Simulation summary

Task: estimate the HSE03 result for monoclinic SnAl4O8 in C2/m, #12.
Answer: computed widest band gap in the vicinity of the Fermi level 5.122 eV and computed energy separation between the highest filled and lowest empty states 5.122 eV

Q: What does DFT-HSE06 give for Se substituting for P in K4ZnP2 in R-3m (1 in 8)?
A: The computed widest band gap in the vicinity of the Fermi level is 1.075 eV, the computed energy separation between the highest filled and lowest empty states is 0.000 eV and the largest single-site spin moment (m_max) is 0.017 μB.